Calculated properties

compound & space group & method & remark & energy of mixing ΔE_mix (reference states: Na2GeBr4 and Na2GeCl4, both in space group Cmmm) [meV atom⁻¹] \\
\hline
Br2Cl2GeNa2 & Cmmm & TM & doubtful: the cell and its end members may not have kept one structure & -11.43 \\